DFT results

tetragonal P4mm PbTiO3(001) ferroelectric capacitor with Cu(001) electrodes under short-circuit boundary conditions, 17 cation monolayers, TiO2 terminal planes, fcc Cu electrodes at the film's in-plane lattice, atomically sharp monodomain model, interface P points into
functional: r²SCAN+rVV10
remark: not checked against measurements; the electrode is strained by up to 8.7%
distance between the film's outermost cation plane and the first electrode plane: 1.99 Å
buckling of the interfacial electrode plane: 0.00 Å
electrode Bader charge (half nearest the interface): 0.84 e/nm²
mean O Bader charge (outermost O sites of the film): -1.24 e
signed distance from the film's outermost cation plane to its outermost oxygen atom (outward positive): -0.04 Å

shorted capacitor of wurtzite Al0.67Sc0.33N (0001) between a molybdenum (110) bottom electrode and a tungsten (110) top electrode, 8 cation planes thick, ordered alloy with zigzag chains of the rarer cation, bcc Mo and bcc W strained to fit the film, abrupt single-domain model, polarized toward the top interface, at the interface that the polarization points away from
functional: r²SCAN+rVV10
remark: not checked against measurements
distance between the film's outermost cation plane and the first electrode plane: 2.55 Å
buckling of the interfacial electrode plane: 0.29 Å
electrode Bader charge (half nearest the interface): 3.31 e/nm²
mean N Bader charge (outermost N sites of the film): -2.01 e
signed distance from the film's outermost cation plane to its outermost nitrogen atom (outward positive): 0.86 Å

short-circuited Mo(110)/Hf0.5Zr0.5O2(001)/Mo(110) capacitor with a polar Pca2_1 film, 8 cation planes thick, ordered alloy, bcc Mo strained to fit the film, abrupt single-domain model, polarization counted from cubic fluorite, with Ru in place of the metal of the electrode's first plane at its top interface, polarized toward the top interface, at the interface that the polarization points toward
functional: r²SCAN+rVV10
remark: not checked against measurements; an electrode reconstructed
distance between the film's outermost cation plane and the first electrode plane: 2.44 Å
buckling of the interfacial electrode plane: 0.37 Å
electrode Bader charge (half nearest the interface): -1.60 e/nm²
mean O Bader charge (outermost O sites of the film): -1.24 e
signed distance from the film's outermost cation plane to its outermost oxygen atom (outward positive): 0.55 Å